Calculated properties

Crystal	Symmetry	System	Theory	Result
Ge	Fd-3m	ordered Si-for-Ge substitution (1 per 8 Ge sites), neutral Ge7Si cell of symmetry P-43m, in tension along [111], other stresses relaxed	DFT (r2SCAN)	volume strain ε_V in tension at ε = 1% 0.7 %; volume strain ε_V in tension at ε = 2.5% 1.9 %; volume strain ε_V in tension at ε = 5% 3.9 %; volume strain ε_V in tension at ε = 7.5% 5.9 %; volume strain ε_V in tension at ε = 10% 7.9 %; volume strain ε_V in tension at ε = 12.5% 10.3 %
HfO2	P21/c	baddeleyite structure, axes a < b < c, β = 100°, in tension along [100], other stresses relaxed	DFT (r2SCAN)	volume strain ε_V in tension at ε = 1% 0.5 %; volume strain ε_V in tension at ε = 2.5% 1.2 %; volume strain ε_V in tension at ε = 5% 2.4 %; volume strain ε_V in tension at ε = 7.5% 3.5 %; volume strain ε_V in tension at ε = 8.8% 4.0 %; volume strain ε_V in tension at ε = 10% 4.6 %